DFT results

When the (110) surface of Na2LiCoH6 (space group Fm-3m) (7.4 Å film) is calculated with SevenNet-l3i5 (machine-learned potential), the γ_surf is 0.48 J m-2.
When the (010) facet of orthorhombic MgRhSi₂ (space group Cmcm) (8.9 Å thick) is calculated with r2SCAN, the γ_surf is 1.23 J m-2.
When the (010) facet of monoclinic PtPdTe₂Se₂ (space group P2₁/c) (13.0 Å thick) is calculated with HSE06 (remark: doubtful: it includes the strain energy of another functional's geometry), the γ_surf is 0.29 J m-2.
We ran r2SCAN+rVV10 on the (010) facet of orthorhombic Sc₂NiAs (space group Amm2) (9.1 Å thick) and found that its γ_surf is 1.93 J m-2.
We ran PET-OMAD-S (machine-learned potential) on the (100) surface of Sc5SeS5 (space group C2/m) (10.9 Å film) and found that its γ_surf is 1.57 J m-2.
We ran PBEsol on the (100) surface of Hg3ZnTe4 (space group I-42m) (16.0 Å film) and found that its γ_surf is 0.43 J m-2.
When the (110) facet of tetragonal MnFe₂PdNi₂ (space group P4/mmm) (3.7 Å thick) is calculated with BEEF-vdW (remark: doubtful: it includes the strain energy of another functional's geometry), the γ_surf is 1.85 J m-2.
We ran HSE06 on the (010) facet of monoclinic YZrSe₃ (space group P2₁/m) (3.8 Å thick) (remark: doubtful: it includes the strain energy of another functional's geometry) and found that its γ_surf is 0.36 J m-2.
When the (010) facet of monoclinic Cu₂Ni₃Sn₂ (space group Cm) (3.9 Å thick) is calculated with r2SCAN, the γ_surf is 1.19 J m-2.
When the (112̄0) facet of hexagonal Ti₄AuAsN₂ (space group P6̄m2) (7.7 Å thick) is calculated with BEEF-vdW (remark: doubtful: it includes the strain energy of another functional's geometry), the γ_surf is 1.67 J m-2.
When the (010) facet of anticotunnite lithium oxide (9.3 Å thick) is calculated with optB88-vdW, the γ_surf is 1.02 J m-2.
When the (111) facet of L12 Ag₃In (7.2 Å thick) is calculated with PBEsol, the γ_surf is 0.83 J m-2.